Calculated properties

mBEEF predicts that the neutral copper interstitial in trigonal In3As2Sb in P-3m1, No. 164 (24-atom cell, chemical potentials of the pure elements) (remark: doubtful: it includes the strain energy of another functional's geometry) has a formation energy of -0.11 eV.
r2SCAN+rVV10 predicts that a neutral In vacancy in CaMgIn in I4/mmm (30-atom cell, from the pure elements) has a formation energy of 1.22 eV.
r2SCAN+rVV10 gives a neutral palladium self-interstitial in hexagonal Al6Pd4Ca in P-6m2, No. 187 (33-atom cell, chemical potentials of the pure elements) (remark: doubtful: it includes the strain energy of another functional's geometry) a formation energy of 0.37 eV.
HSE gives neutral palladium on the strontium site in rhombohedral PdMgSrBa in R3m, No. 160 (28-atom cell, chemical potentials of the pure elements) (remark: doubtful: it includes the strain energy of another functional's geometry) a formation energy of 0.26 eV.
PET-OMAD-S (machine-learned potential) predicts that neutral palladium on the platinum site in hexagonal PdPt in P-6m2, No. 187 (36-atom supercell, Pt-rich conditions) has a formation energy of 0.03 eV.
GGA-PBEsol gives a neutral Sb-on-Y antisite in K2YSbTe4 in P2/m (32-atom cell, from the pure elements) a formation energy of 3.53 eV.
rev-vdW-DF2 gives a neutral missing titanium atom (site 2 of 6) in monoclinic NiPtTi6Si8 in Pm, No. 6 (32-atom cell, chemical potentials of the pure elements) (remark: doubtful: it includes the strain energy of another functional's geometry) a formation energy of 2.57 eV.
r2SCAN+D3(BJ) gives a neutral missing scandium atom (site 1 of 2) in triclinic Sc2Te3 (scandium sesquitelluride) in P-1, No. 2 (30-atom supercell, Te-rich conditions) (remark: doubtful: it includes the strain energy of another functional's geometry) a formation energy of 1.28 eV.